Simulation summary

With r2SCAN, we obtain for Ag2SnPbBr6 [Cm] (remark: doubtful) an electron effective mass of 0.67 electron masses.
With LDA, we obtain for Ag2LiRhH6 [P-3m1] an electron effective mass of 0.47 electron masses.
With r2SCAN, we obtain for Sc6InAlN8 [R3m] an electron effective mass of 0.43 electron masses.
With r2SCAN+D3(BJ), we obtain for SrCa2In2As4 [C2/m] an electron effective mass of 0.32 electron masses.